Calculated properties

| Compound | Space group | Functional | Computed optical absorption onset relative to Eg [eV] | Direct absorption edge (α = 10 μm⁻¹) [eV] | 589 nm absorption coefficient due to k-conserving transitions [per μm] | Ideal PCE at 0.5 μm absorber thickness (direct transitions only) [%] |
|---|---|---|---|---|---|---|
| RhPSe | Pbca | r2SCAN shifted to the HSE06 gap | 0.39 | 2.05 | 14 | 19.2 |
| Li₃Tl₃CrBr₈ | #12 | r2SCAN+U+rVV10 shifted to the HSE06 gap | 0.02 | 4.63 | 0.00 | 8.0 |
| Li3Sc2USe6 | C2/m | r2SCAN shifted to the HSE06 gap | 0.03 | 1.17 | 4.4 | 28.4 |
| Sr₃CoRhO₆ | #15 | r2SCAN+U shifted to the HSE06 gap | 0.13 | 1.93 | 15 | 22.0 |
| PbZnBP₂O₉ | #2 | r2SCAN shifted to the HSE06 gap | 0.08 | 7.00 | 0.00 | 8.7 |
| Cs2PaSI5 | I4mm | r2SCAN shifted to the HSE06 gap with spin–orbit coupling | 0.14 | 3.47 | 0.00 | 7.8 |
| RbNaLiAs | #160 | r2SCAN+rVV10 shifted to the HSE06 gap | 0.07 | 2.04 | 11 | 12.8 |
| CaLaCuSe₂S | #63 | r2SCAN shifted to the HSE06 gap | 0.55 | 3.36 | 0.00 | 11.2 |
| Ba2AgBiO6 | C2/m | r2SCAN shifted to the HSE06 gap | 0.45 | 2.50 | 3.1 | 16.3 |
| RbY₂Cu₃S₅ | #63 | r2SCAN shifted to the HSE06 gap | 0.30 | 3.06 | 0.00 | 8.4 |
| Tl₂Au₂UTe₄ | #12 | r2SCAN+rVV10 shifted to the HSE06 gap | 0.42 | 1.75 | 21 | 19.0 |
| yellow-phase cesium lead triiodide | - | r2SCAN shifted to the HSE06 gap with spin–orbit coupling | 0.03 | 2.97 | 0.00 | 11.5 |